PBEsol+DMFT predicts that Ta substituting for Pd in L12 FePd3 (Pm-3m) (1 in 24) has a largest lasting moment of a d shell in the paramagnet of 2.932 μB and a largest instantaneous moment of a d shell of 3.042 μB.
PBEsol+DMFT predicts that ZrFe2OsB2 (Cmmm) has a largest lasting moment of a d shell in the paramagnet of 0.679 μB, a largest instantaneous moment of a d shell of 1.828 μB and a mass enhancement of the quasiparticles of 1.723.
PBEsol+DMFT predicts that the (001) surface of CoGe (Pnma) (12.1 Å film) has a largest lasting moment of a d shell in the paramagnet of 0.320 μB, a largest instantaneous moment of a d shell of 1.405 μB and a mass enhancement of the quasiparticles of 1.451.
PBEsol+DMFT predicts that a neutral hafnium vacancy defect (site 2 of 2) in Hf3FePt12 (P4/mmm) (supercell of 32 atoms) has a largest lasting moment of a d shell in the paramagnet of 3.182 μB and a largest instantaneous moment of a d shell of 3.286 μB.